First-principles data

| Compound | Symmetry | System | Theory | Remark | Result |
|---|---|---|---|---|---|
| cubic ZnGa₂Se₄ | Fd-3m | -1.5% uniaxial strain parallel to [110] | N12 | - | ΔE vs. the undeformed cell 1.324 meV per atom; uniaxial stress (+ tensile, − compressive) -1.189 GPa |
| monoclinic Y₅Nb₂O₁₂ | C2/m | +2% biaxial strain in (001), no Poisson relaxation | r2SCAN | doubtful: two programs disagree under PBEsol | ΔE vs. the undeformed cell 11.77 meV per atom |
| hexagonal Cs₃Cl₂Br | P-6m2 | +1.6% uniaxial strain parallel to [0001] | PET-OMat-S (machine-learned potential) | - | ΔE vs. the undeformed cell 0.702 meV per atom; uniaxial stress (+ tensile, − compressive) 0.311 GPa |
| rhombohedral Mg₄Zn₃O₇ | R-3m | (0001) plane strained biaxially by -2% | rigid-ion Morse (force field) | - | ΔE vs. the undeformed cell 8.967 meV per atom; average in-plane stress (tensile positive) -7.975 GPa |
| tetragonal Ga₄AlAs₅ | I-4 | +1.5% biaxial strain in (001), no Poisson relaxation | GFN1-xTB (tight binding) | - | ΔE vs. the undeformed cell 3.766 meV per atom; average in-plane stress (tensile positive) 1.709 GPa |
| monoclinic HfTaW₂C₄ | C2/m | (001) plane strained biaxially by +0.8% | PET-OMat-S (machine-learned potential) | - | ΔE vs. the undeformed cell 2.740 meV per atom; average in-plane stress (tensile positive) 4.914 GPa |
| trigonal Ga₂B₂As₃Sb | P3m1 | (10-10) plane strained biaxially by +2% | PET-MAD-S 1.6 (machine-learned potential) | - | ΔE vs. the undeformed cell 9.163 meV per atom; average in-plane stress (tensile positive) 3.617 GPa |
| antiperovskite Sr₃SnO | Pm-3m | -3% biaxial strain in (001), no Poisson relaxation | TPSS | - | ΔE vs. the undeformed cell 19.37 meV per atom; average in-plane stress (tensile positive) -4.021 GPa |
| trigonal Nb₂ZrSeTe₅ | P3m1 | +2.4% biaxial strain in (0001), no Poisson relaxation | r2SCAN+D3(BJ) | doubtful | ΔE vs. the undeformed cell 10.68 meV per atom |
| L1₂-ordered Pt₃Ag | - | -0.5% uniaxial strain parallel to [110] | PET-OMAD-S (machine-learned potential) | - | ΔE vs. the undeformed cell 0.217 meV per atom; uniaxial stress (+ tensile, − compressive) -0.931 GPa |
| CaSb2RuO6 | R3 | -1.5% uniaxial strain along [0001] | SevenNet-0 (machine-learned potential) | - | ΔE vs. the undeformed cell 0.372 meV per atom; uniaxial stress (+ tensile, − compressive) -0.544 GPa |
| orthorhombic GeSiCSn | I2₁2₁2₁ | +1% uniaxial strain parallel to [010] | r2SCAN | - | ΔE vs. the undeformed cell 0.809 meV per atom; uniaxial stress (+ tensile, − compressive) 1.510 GPa |
| Mo3S4 | R-3 | +1.5% shear strain between [11-20] and [0001] | PBEsol | - | ΔE vs. the undeformed cell 0.505 meV per atom; shear stress τ 0.596 GPa |
| Ti3MoRu3Co | P4mm | +3% biaxial strain in the (100) plane | HSE06 | doubtful | ΔE vs. the undeformed cell 34.34 meV per atom; average in-plane stress (tensile positive) 12.50 GPa |
| tetragonal LiAgAlInS₄ | I-4 | +0.75% [001]/[100] shear strain | r2SCAN | - | ΔE vs. the undeformed cell 0.109 meV per atom; shear stress τ 0.213 GPa |
| 8H-ZnS | P6₃mc | (11-20) plane strained biaxially by -2.4% | MACE-MPA-0 (machine-learned potential) | - | ΔE vs. the undeformed cell 8.884 meV per atom; average in-plane stress (tensile positive) -2.920 GPa |
| InAl3P2SbAs | Cm | -1% biaxial strain in the (100) plane | PET-MAD-S 1.6+D3(BJ) (machine-learned potential) | - | ΔE vs. the undeformed cell 2.251 meV per atom; average in-plane stress (tensile positive) -1.506 GPa |
| orthorhombic Sn₂Si₂CGe₃ | Cmm2 | +4.5% [001]/[010] shear strain | PET-OMAD-S (machine-learned potential) | - | ΔE vs. the undeformed cell 6.006 meV per atom; shear stress τ 2.008 GPa |
| rhombohedral LaSn₂BiO₆ | R-3 | +0.5% uniaxial strain parallel to [11-20] | r2SCAN | - | ΔE vs. the undeformed cell 0.041 meV per atom; uniaxial stress (+ tensile, − compressive) 0.274 GPa |
| orthorhombic PuCo₂Si₂ | Fmmm | +0.75% uniaxial strain parallel to [100] | MACE-MPA-0 (machine-learned potential) | - | ΔE vs. the undeformed cell 0.412 meV per atom; uniaxial stress (+ tensile, − compressive) 1.163 GPa |
| monoclinic MgPbSn₂Se₄ | P2/m | +1.8% [100]/[010] shear strain | r2SCAN | - | ΔE vs. the undeformed cell 0.744 meV per atom; shear stress τ 0.505 GPa |
| MgPd3Cu2 | P-3m1 | +3% biaxial strain in the (10-10) plane | rSCAN | - | ΔE vs. the undeformed cell 15.61 meV per atom; average in-plane stress (tensile positive) 5.841 GPa |
| rhombohedral As₂Te₃ | - | +2.4% uniaxial strain parallel to [0001] | LDA | - | ΔE vs. the undeformed cell 1.780 meV per atom; uniaxial stress (+ tensile, − compressive) 0.928 GPa |
| monoclinic Rh₇Sn₃ | C2/m | +3% uniaxial strain parallel to [010] | MACE-MPA-0 (machine-learned potential) | - | ΔE vs. the undeformed cell 5.542 meV per atom; uniaxial stress (+ tensile, − compressive) 3.620 GPa |